Calculated properties

With r2SCAN, we obtain for RuTi2O6 in P312 (-0.75% (0001) biaxial strain) an a-axis lattice constant of 4.891 Å, a length of lattice vector c of 4.461 Å, a density of 5.261 g/cc, a ⟨dNN⟩ of 1.965 Å, a shortest center-to-vertex distance in the Ru coordination polyhedron of 1.980 Å and a longest Ru bond length in the first coordination shell of 1.980 Å.
Calculations on Mg4ZnSeTe4 in Cm with HSE06 yield an a-axis lattice constant of 14.76 Å, a b of 4.450 Å, a length of lattice vector c of 10.90 Å, a density of 3.999 g/cc, a ⟨dNN⟩ of 2.669 Å and a β (conventional cell) of 119.3 degrees.
With r2SCAN, we obtain for SrNi2P2 in I4/mmm an a-axis lattice constant of 3.886 Å, a length of lattice vector c of 11.13 Å, a density of 5.275 g/cc, a ⟨dNN⟩ of 2.429 Å, a shortest center-to-vertex distance in the P coordination polyhedron of 2.230 Å and a longest P bond length in the first coordination shell of 2.230 Å.
Calculations on CaIn2Sb in P4/mmm with r2SCAN (remark: doubtful: the k-mesh, or the interpolation on it, may be too coarse) yield an a-axis lattice constant of 4.538 Å, a length of lattice vector c of 5.271 Å, a ⟨dNN⟩ of 3.209 Å, a shortest center-to-vertex distance in the In coordination polyhedron of 3.209 Å and a longest In bond length in the first coordination shell of 3.478 Å.